DFT results

When C diffusion along the coincidence interface of Mo(110) with bcc Ta(110) (matched at 9:8 surface cells, rotated by 19.5°, Ta strained by 1.1% and 1.1%) is calculated with r2SCAN (remark: this method missed its lab check; an idealized interface; metastable, as the host can rebuild around the defect; the defect probably lies lower away from the interface; an atom of the conductor has entered the other material), the E(C_i) − E(most stable C state there) is 0.00 eV.